Simulation summary

DFT (r2SCAN) run on RbK2H2F in I4/mmm, (110) surface, 11.2 Å film finished: VBM depth below vacuum = 3.79 eV